mBJ gives Ga2InScO6 in P-3m1 a me* of 0.43 m_e.